Simulation summary

NaCl(110) surface, 6.0 Å film by DFT (PBE) => IP 6.09 eV [measured: NaCl (Fm-3m): ionisation energy = 8.54 eV (photoelectric threshold)]
NbGe$_{2}$(0001) surface in P6$_{2}$22, 9.1 Å film by PBE+rVV10L => theoretical band gap 0.00 eV [measured: bulk NbGe2 (CrSi2 type, P6222): band gap = 0 eV (metallic, no gap)]
Zn$_{2}$SiO$_{4}$ phase II(110) surface, 12.4 Å film by DFT (PBEsol) => E$_{vac}$ − E$_{CBM}$ 5.52 eV
GeSi$_{5}$(100) surface in I$\bar{4}$m2, 5.8 Å film, hydrogen-capped by WC => IP 4.78 eV
GaIn$_{2}$N$_{3}$ in Imm2 by DFT (PBEsol) => cell parameter a 3.395 angstrom, b 10.24 angstrom, c lattice constant 4.838 angstrom
B20 AlPt(001) surface, 9.7 Å film by DFT (PBEsol) => surface energy σ 1.66 J m-2
Pt$_{3}$Se$_{2}$Te$_{4}$ in Cm, neutral Te monovacancy (site 3 of 4), 27-atom cell by DFT (PBE) (remark: doubtful: the average over energy may be far from the value at the Fermi level itself, and can even change the other way) => DOS near E$_{F}$ (about ±0.4 eV) 0.415 states/eV per atom
VScAs$_{2}$Br$_{2}$ in Pm, isolated sheet, 1 layer by DFT (r2SCAN) (remark: doubtful) => E$_{vac}$ − E$_{CBM}$ 4.50 eV
VO$_{2}$(R), neutral O monovacancy, 24-atom cell by DFT (PBEsol) => DOS near E$_{F}$ (about ±0.4 eV) 0.570 states/eV per atom, DOS spin polarization near E$_{F}$ 48.89 %, net magnetic moment of the simulation cell (spin only) 8.047 Bohr magnetons, maximum spin magnetic moment on a single atom 1.327 Bohr magnetons
ScAl3O6 in R3 by MACE-MPA-0+D3(BJ) (machine-learned potential) => atomic volume 9.3 A^3/atom
ferroelectric LiNbO3 in R3c, (11-20) surface, 5.2 Å film by WC (remark: doubtful: it includes the strain energy of another functional's geometry) => surface energy σ 1.08 J m-2
ZnO(110) surface in F$\bar{4}$3m, 8.0 Å film by DFT (r2SCAN) => E$_{vac}$ − E$_{CBM}$ 4.46 eV [measured: ZnO (P63mc): electron affinity = 4.3 eV]
cotunnite-type CaH$_{2}$(010) surface, 3.6 Å film by DFT (PBEsol) => E$_{vac}$ − E$_{CBM}$ 2.02 eV
GdLiSe$_{2}$(11$\bar{2}$0) surface in R$\bar{3}$m, 6.1 Å film by DFT (PBEsol) => total magnetic moment per atom 1.75 μB/atom
TaNbAsP in Imm2, (010) surface, 3.4 Å film by DFT (PBE) => IP 4.85 eV
hcp Co(0001) surface in P6$_{3}$/mmc, 4.0 Å film by DFT (LDA) => DOS near E$_{F}$ (about ±0.2 eV) 0.893 states/eV per atom, DOS spin polarization near E$_{F}$ -60.92 %, maximum spin magnetic moment on a single atom 1.696 Bohr magnetons